Computed values

Within rev-vdW-DF2, the decomposition of surface-bound Ta(CH3)2Cl to surface-bound Ta(CH3)Cl and CH3 on aluminum-terminated Al3Ta(110) (remark: this method puts whole depositions too far uphill) is found to have a reaction energy relative to isolated adsorbed species, without coadsorbate interactions of 0.11 eV.
Within r²SCAN+rVV10//rev-vdW-DF2, the surface reaction CH3C(O)2CHC(CH3)O* + O* ⟶ CH3C(O)2CHC(CH2)O* + OH* on the Mo(110) slab (remark: not checked against measurements) is found to have a reaction energy relative to isolated adsorbed species, without coadsorbate interactions of 0.56 eV.
Within optB88-vdW//r²SCAN+rVV10, the reaction N-H* + SiMe2(nBu)(NMe2) → N-SiMe2(nBu)* + HNMe2 (SiMe2(nBu)(NMe2) = butyl(dimethylamino)dimethylsilane) on amorphous Si3N4 surface with 4.3 NH2 nm⁻² and 4.3 NH nm⁻² (cell footprint 2.33 nm²) (remark: not checked against measurements; its edge-sharing tetrahedra may be unusually reactive; one patch of a glass that a learned potential made; the slab has a lower form) is found to have a ΔEr for forming the adsorbed products from the non-interacting reactants of -1.24 eV, an overall reaction energy, separated reactants to separated products of -0.73 eV and a by-product desorption energy of 0.52 eV.
Within r²SCAN+rVV10//rev-vdW-DF2, Mo(CO)6* → Mo(CO)5* + CO* on the Si-terminated (10-11) surface of hexagonal MoSi2 (remark: this method puts whole depositions too far uphill; the surface itself rearranges) is found to have a reaction energy relative to isolated adsorbed species, without coadsorbate interactions of -1.99 eV.